crystal  symmetry  system  method  remark  result
CrRh3  Pmmn  -  r2SCAN  doubtful: it includes the strain energy of another functional's geometry  ΔHf -0.01 eV/atom
Zr5Se6Te4  P-3m1  +1% isotropic strain within the (0001) plane  rVV10  -  volume 28.5 Å³/atom
RuPt3  Pm-3m  -  WC  -  volume 14.7 Å³/atom
AgCuCdSiTe4  I-4  -0.8% isotropic strain within the (001) plane  HSE06  -  volume 29.7 Å³/atom
FeCoB2  Amm2  -  PET-OMat-S (machine-learned potential)  -  B0 280 GPa
defect chalcopyrite mercury selenogallate  -  uniaxial [001] strain of +3%  PET-OMat-S (machine-learned potential)  -  volume 27.4 Å³/atom
ZnPtF6  P-31c  -  r2SCAN  -  conduction-band effective mass 1.56 m_0
Fe6AlSnC2  Fm-3m  -  r2SCAN  -  electronic density of states near the Fermi level (within about 0.2 eV) 0.697 states/eV per atom; degree of spin polarisation around EF -44.55 %; largest atomic spin magnetic moment 2.017 μB